DFT results

At the r2SCAN level, CrNiO3 (R-3, rhombohedral) shows a lowest optical phonon frequency at Γ (imaginary shown as negative) of 177.2 cm⁻¹.

At the PET-OMat-S (machine-learned potential) level, Cd5MgSTe5 (P3m1, trigonal) shows a lowest optical phonon frequency at Γ (imaginary shown as negative) of 18.83 cm⁻¹, an average lattice thermal conductivity at 300 K of 2.561 W/(m·K), a lattice contribution to the thermal conductivity normal to the c axis at 300 K of 2.709 W/(m·K), a lattice contribution to the c-axis thermal conductivity at 300 K of 2.265 W/(m·K) and an isotopically pure lattice thermal conductivity κ_pure at 300 K, averaged over x, y and z of 2.591 W/(m·K).

According to EAM (force field), PdAl2 (Fm-3m, cubic) ([110]–[001] shear strain: +6.75%) has a lowest optical phonon frequency at Γ (imaginary shown as negative) of 203.7 cm⁻¹.

According to PBEsol, GdCuO2 (P63/mmc) (-3% biaxial strain in the (0001) plane, other dimensions held) has a lowest optical phonon frequency at Γ (imaginary shown as negative) of 16.07 cm⁻¹.